Calculated properties

Formula, Case, Theory, Remark, Equilibrium charge state for EF = E_VBM of a-La₂O₃ [e], Stable charge state with the Fermi level at the conduction band minimum of a-La₂O₃ [e]
V_O near the a-La₂O₃/a-SiO₂ interface, "z = 4.4 Å into a-SiO₂ (z = 0 at interface 1), bonding neighbors: 2 Si", TASK, one site in one model; shallow levels aren't counted; includes a wider rearrangement of the stack, 2, 0.00